Simulation summary

IrPtNiAl3 [#99] by r²SCAN => density of states within about 0.4 eV of the Fermi level 0.311 states/eV per atom
Zr2Ta5C7 [C2/m], neutral C vacancy (site 2 of 4), 28-atom cell, from the pure elements by r²SCAN => formation energy 0.8 eV